MnAs (manganese monoarsenide) (Pnma, orthorhombic), (1 0 0) slab, 8.1-Å-thick slab / PBEsol / magnetization M 1.33 μB per atom
L10 NiFe(1 1 0) (P4/mmm, tetragonal), 3.5-Å-thick slab / r2SCAN / magnetization M 1.97 μB per atom
face-centered cubic cobalt metal / PW91 / magnetization M 1.63 μB per atom; vs expt.: saturation moment per atom = 1.7 μB (close-packed cubic)
MnGaAlSe4 (R3m, rhombohedral), two-dimensional crystal, 1-layer / PBE+D3(BJ) / magnetization M 0.61 μB per atom